Compound	Symmetry	System	Method	Result
Br$_{3}$IRb$_{4}$	Cmmm	-	DFT-PBEsol	lowest Γ-point phonon frequency excluding acoustic modes (imaginary reported as negative) 28.92 1/cm; average high-frequency dielectric constant 2.665; long-wavelength refractive index n$_{∞}$ averaged over polarisation directions 1.633
In$_{2}$O$_{3}$	Pbcn	(010) biaxial strain, ε = +3%	DFT-HSE06	lowest Γ-point phonon frequency excluding acoustic modes (imaginary reported as negative) 93.62 1/cm
CSi$_{7}$	Amm2	-	DFT-r2SCAN	lowest Γ-point phonon frequency excluding acoustic modes (imaginary reported as negative) 105.2 1/cm
PPbSr	P4/nmm	external pressure of 1.5 GPa	DFT-PBEsol	lowest Γ-point phonon frequency excluding acoustic modes (imaginary reported as negative) 39.18 1/cm
InCuSe2	R-3m	on the lattice of YCuSe2	DFT-PBEsol	lowest Γ-point phonon frequency excluding acoustic modes (imaginary reported as negative) 63.54 1/cm
C$_{4}$Ti$_{4}$V	I4/m	-	PET-OMat-S (machine-learned potential)	lowest Γ-point phonon frequency excluding acoustic modes (imaginary reported as negative) 217.9 1/cm
Ni4Zn3Al	I4/mmm	at 2.5 GPa	DFT-r2SCAN	lowest Γ-point phonon frequency excluding acoustic modes (imaginary reported as negative) 168.2 1/cm
Ge$_{12}$Si$_{3}$Sn	P3m1	(0001) biaxial strain, ε = +1.5%	DFT-r2SCAN	lowest Γ-point phonon frequency excluding acoustic modes (imaginary reported as negative) 33.94 1/cm